Computed values

Compound, Method, Result
"P3121 AlPO4(0001) on R-3 ZnPtF6(01-12), fit 2", r2SCAN+rVV10, interfacial work of separation 0.677 J m⁻²; minimum interfacial distance 1.74 Å; interface dipole Δ 0.377 eV
ZnSe/Zn0.5Mg0.5Se on Zn0.75Mg0.25Se(001), HSE06 with spin–orbit coupling, CBO (Zn0.5Mg0.5Se − ZnSe) 0.205 eV; VBO (ZnSe − Zn0.5Mg0.5Se) 0.427 eV; calculated band gap Eg of ZnSe 2.24 eV; calculated band gap Eg of Zn0.5Mg0.5Se 2.87 eV
KAs(010)/ZrSiO4(100), r2SCAN+rVV10 with HSE06 band edges, VBO (KAs − ZrSiO4) 4.87 eV; CBO (KAs − ZrSiO4) -0.275 eV
F-43m ZnS(110) on P4/nmm ThOS(001), r2SCAN+rVV10 with HSE06 band edges, VBO (ZnS − ThOS) 0.442 eV; CBO (ZnS − ThOS) 2.00 eV